DFT results

Pb₃S₂Se(110) surface (I4/mmm), slab thickness = 6.1 Å; HSE06@PBE; electron affinity 2.87 eV
HfSe₂, nanosheet; DFT-PBE; electron affinity 4.94 eV
LiAlH₄(110) surface (P4̄3m), slab thickness = 5.7 Å; DFT-PBEsol; electron affinity 2.58 eV
layered hexagonal AlN(112̄0) surface, slab thickness = 13.2 Å; DFT-PBEsol; electron affinity 2.58 eV [lab value: AlN (wurtzite, P63mc): electron affinity = 1.9 eV (298 K)]
BiSbTe₃ (R3m), nanosheet, 1L nanosheet; PBE+D3(BJ) (remark: doubtful); electron affinity 4.27 eV
rock-salt BaSe(001) surface, slab thickness = 6.6 Å; HSE06+D3(BJ); electron affinity 1.79 eV [lab value: BaSe (cubic, Fm-3m): electron affinity = 0.95 eV (298 K)]
Sr₄As₂O(100) surface (I4/mmm), slab thickness = 9.7 Å; DFT-PBE; electron affinity 2.12 eV
ordered Mg₀.₂Hg₀.₆Zn₀.₂Te(100) surface (Imm2), slab thickness = 9.1 Å; DFT-r2SCAN; electron affinity 3.98 eV
orthorhombic ZnSb(010) surface (Pbca), slab thickness = 3.9 Å; HSE06@PBE; electron affinity 3.48 eV
ordered In₀.₅Ga₀.₅Se (Cm), nanosheet, 3-layer-thick film; r²SCAN+D3(BJ) (remark: doubtful); electron affinity 3.85 eV
GaTe, nanosheet; PBE+D3; electron affinity 3.46 eV
ordered Si₀.₇₅Ge₀.₂₅C, nanosheet; revTPSS; electron affinity 2.51 eV
ordered Cd₀.₅Zn₀.₅Se(112̄0) surface (P3m1), slab thickness = 4.1 Å; HSE06@PBE; electron affinity 3.31 eV
corundum-type Lu₂S₃(0001) surface, slab thickness = 6.0 Å; DFT-PBEsol; electron affinity 3.07 eV
Sb₂Se₂Te, nanosheet; DFT-PBEsol; electron affinity 4.70 eV
BiTeI (P3m1), nanosheet, 2-layer-thick film; r²SCAN+rVV10 (remark: doubtful); electron affinity 3.92 eV
GeSSe (P3m1), nanosheet, 3-layer-thick film; SCAN (remark: doubtful: the smearing may have much effect on the result); electron affinity 5.57 eV
Janus SnSSe (P3m1), nanosheet, 4-layer-thick film; DFT-HSE06 (remark: doubtful); electron affinity 5.56 eV
PbCdSe₂(112̄0) surface (R3̄m), slab thickness = 8.3 Å; PW91; electron affinity 3.85 eV
NaAg₄Br₅(100) surface (C2/m), slab thickness = 6.0 Å; DFT (LDA); electron affinity 4.84 eV
ordered In₀.₂₅Ga₀.₅Sc₀.₂₅N(112̄0) surface (P3m1), slab thickness = 8.4 Å; DFT (LDA); electron affinity 3.71 eV
ordered Sn₀.₅Ge₀.₅Se (Pmc2₁), nanosheet, 2-layer-thick film; DFT-PBE (remark: doubtful); electron affinity 3.96 eV
chalcopyrite ZnGeAs₂(110) surface, slab thickness = 4.1 Å; DFT-PBEsol; electron affinity 4.35 eV [lab value: ZnGeAs2 (chalcopyrite, I-42d): electron affinity = 4.2 eV]
Li₂MnO₂(0001) surface (P3̄m1), slab thickness = 5.2 Å; PBEsol+U; electron affinity 0.80 eV